Task: estimate the HSE06 hybrid DFT result for the Ga–B complex (Ga_Si–B_C) in 4H-silicon carbide (P6₃mc) (4H polytype, charge -1, spin 1/2, on the hexagonal site of Si and the quasi-cubic site of C, about Cs symmetry, nucleus: Si with 3 C at 1.89 to 1.90 Å and 1 B at 1.91 Å, 1.91 Å from the atom with the most spin, mean of 2 alike) (remark: the isotropic part lacks core polarization).
Answer: Fermi-contact hyperfine coupling a for silicon-29 17.8 MHz and axial component b of the ²⁹Si hyperfine tensor (A∥ = a + 2b) -2.30 MHz